Calculated properties

1. Hf2ThN3 in #164: DFT-r2SCAN volumetric mass density 13.19 g/cm³, ΔE vs. competing phases 16 meV per atom, crystal binding energy relative to isolated atoms 7.34 eV/atom, electronic density of states at the Fermi level N(EF) 0.28 per eV per atom